formula & space group & system & functional & remark & result \\
\hline
AuIn$_2$ & P4/nmm & neutral oxygen interstitial defect, supercell of 24 atoms & LDA & - & average DOS within approximately ±0.4 eV of the Fermi level 0.366 states/eV per atom \\
ordered Ga$_{0.5}$Al$_{0.5}$N & P4/mmm & (110) facet, 4.1 Å thick film & PBEsol & - & EA 3.36 eV \\
delafossite AuAlO$_2$ & R$\bar{3}$m & (11$\bar{2}$0) facet, 8.7 Å thick film & MACE-MPA-0 (machine-learned potential) & - & surface energy γ 1.12 J m-2 \\
ScTaGe$_4$ & F222 & (110) facet, 6.6 Å thick film & PBEsol & - & average DOS within approximately ±0.2 eV of the Fermi level 0.448 states/eV per atom \\
LiAg$_2$ & P2/m & (001) facet, 13.8 Å thick film & PBEsol & - & average DOS within approximately ±0.2 eV of the Fermi level 0.298 states/eV per atom \\
ordered CdS$_{0.4}$Se$_{0.4}$Te$_{0.2}$ & I$\bar{4}$m2 & (100) facet, 6.5 Å thick film & r²SCAN & - & surface energy γ 0.39 J m-2 \\
Ti$_2$InN MAX phase & - & lead-on-indium substitution, sublattice concentration 1/8 & LDA & - & average DOS within approximately ±0.4 eV of the Fermi level 0.547 states/eV per atom \\
1T-titanium disulfide & - & neutral native titanium interstitial, supercell of 27 atoms & PBEsol & - & average DOS within approximately ±0.4 eV of the Fermi level 0.430 states/eV per atom \\
HfPt2S6 & P-31m & sheet, 2 layers & HSE06@PBE & - & calculated energy band gap 2.23 eV \\
BeZnS2 & R3m & - & HSE06 & - & calculated energy band gap 3.84 eV \\
ordered TiSi$_{0.75}$Ge$_{0.25}$ & P2/m & - & r²SCAN & - & average DOS within approximately ±0.4 eV of the Fermi level 0.531 states/eV per atom \\
WVS3Te & Pmn21, orthorhombic & - & PBE+D3(BJ) & - & mean atomic volume 18.7 Å³/atom \\
ordered GaSe$_{0.5}$S$_{0.5}$ & - & nanosheet & r²SCAN & doubtful & EA 3.71 eV \\
LiFeP & P4/nmm & (100) facet, 7.3 Å thick film & r²SCAN & doubtful: it includes the strain energy of another functional's geometry & surface energy γ 1.78 J m-2 \\
RuIrO$_4$ & P$\bar{4}$2$_1$m & neutral ruthenium antisite on the iridium site, supercell of 24 atoms & r²SCAN & - & average DOS within approximately ±0.4 eV of the Fermi level 0.474 states/eV per atom \\
rock-salt scandium bismuthide & Fm$\bar{3}$m & (110) facet, 6.3 Å thick film & revPBE & doubtful: it includes the strain energy of another functional's geometry & surface energy γ 0.86 J m-2 \\
ordered Hf$_{0.25}$Zr$_{0.75}$N & R$\bar{3}$m & neutral zirconium antisite on the hafnium site, supercell of 32 atoms & PBE & - & average DOS within approximately ±0.4 eV of the Fermi level 0.307 states/eV per atom \\
NiAl$_3$ (nickel trialuminide) & C2/m & (010) facet, 6.9 Å thick film & LDA & - & surface energy γ 1.38 J m-2 \\
In$_3$PAs$_2$ & Imm2 & (010) facet, 19.2 Å thick film & HSE06 & - & EA 4.02 eV \\
MnCoNi2 & Pmmm & - & MEAM (force field) & not the ground state & mean atomic volume 11.3 Å³/atom \\
TaWS2Se2 & P3m1 & neutral Se vacancy (next to 3 W), 24-atom cell & PBE+D3(BJ) & - & average DOS within approximately ±0.4 eV of the Fermi level 0.413 states/eV per atom \\
AlB2-type MgB2 & P6/mmm & Al substituting for B, 1 in 16 & LDA & - & substitution energy E$_{sub}$ 2.72 eV \\
CuIn2PS2 & I-4m2 & As substituting for S, 25% As & PBEsol & - & calculated HOMO-LUMO gap 0.000 eV \\
PdTiMoS6 & Cm & sheet, 3 layers & r2SCAN+rVV10 & - & cleavage energy E$_{cl}$ 0.46 J m-2 \\
ordered In$_{0.5}$Ga$_{0.5}$P & Pmn2$_1$ & (100) facet, 4.0 Å thick film & PET-OMAD-S (machine-learned potential) & - & surface energy γ 0.60 J m-2 \\
Ge3As4 & P31c & S substituting for As (site 2 of 4), 1 in 16 & PBEsol & - & a 10.26 Å; c 7.404 Å; avg. dopant–NN distance (3 neighbors) 2.414 Å; change in average atomic volume -0.791 % \\
ordered Ge$_{0.5}$Si$_{2.5}$N$_4$ & Pm & carbon-on-nitrogen substitution (site 1 of 8), sublattice concentration 1/24 & HSE06@PBE & - & calculated largest gap near E$_F$ 2.662 eV; calculated HOMO-LUMO gap 2.295 eV; net μ$_{spin}$ per cell 1 Bohr magnetons; largest local magnetic moment (spin contribution) 0.225 Bohr magnetons \\
ordered AlAs$_{0.5}$Sb$_{0.5}$ & P3m1 & - & r²SCAN & - & mean atomic volume 26.1 Å³/atom \\
HfMn$_3$Fe$_3$Si$_6$ & P2 & - & PET-OMat-S (machine-learned potential) & not the ground state & θ$_D$ from elastic constants 567.2 K \\
ordered Mg$_{0.625}$Zn$_{0.375}$S$_{0.75}$Se$_{0.125}$Te$_{0.125}$ & Cm & - & SevenNet-l3i5+D3(BJ) (machine-learned potential) & - & formation energy -1.13 eV per atom \\
TlBiCl4 & Cmmm & (010) surface, 5.1 Å film & LDA & doubtful: it includes the strain energy of another functional's geometry & surface energy γ 0.11 J m-2 \\
CdZn4S4Se & Cm & - & PBEsol & - & mean atomic volume 20.9 Å³/atom \\